Simulation summary

r2SCAN+rVV10 gives tetragonal Al<sub>2</sub>AsSb [#122] a cell volume per atom of 25.8 Å^3/atom.

r²SCAN gives tetragonal intermetallic Zr<sub>4</sub>In<sub>3</sub>Al [#123] a shortest Zr–Al distance of 2.97 Å, a smallest indium–indium separation d<sub>min</sub> of 3.11 Å and a smallest zirconium–zirconium separation d<sub>min</sub> of 3.11 Å.

r2SCAN+rVV10 gives monoclinic Na<sub>2</sub>Hf<sub>2</sub>SnSe<sub>6</sub> (sodium hafnium tin selenide) [#12] a Hf 5d orbital occupancy per atom of 2.6, a Sn 5s orbital occupancy per atom of 1.9, a band center ε_5s − E<sub>VBM</sub> of occupied Sn states of -5.27 eV, a Sn 5p orbital occupancy per atom of 1.7, a Se 4p orbital occupancy per atom of 4.7 and a band center ε_4p − E<sub>VBM</sub> of occupied Se states of -2.85 eV.

r²SCAN predicts that tetragonal intermetallic Ca<sub>2</sub>Pd<sub>2</sub>AgAu<sub>5</sub> [#127] has a shortest Ca–Pd distance of 2.72 Å, a shortest Pd–Au distance of 2.72 Å and a shortest Ag–Au distance of 2.92 Å.